r²SCAN predicts that Ba2LaMg (P4mm) has a Ba 5p electron count per atom (filled states) of 6.0, a Ba 5p-band center vs. E_F (occupied states) of -14.48 eV, a La 5d electron count per atom (filled states) of 2.9, a La 5d-band center vs. E_F (occupied states) of -0.77 eV, a La 4f electron count per atom (filled states) of 0.1 and a La 4f-band center vs. E_F (occupied states) of -0.48 eV.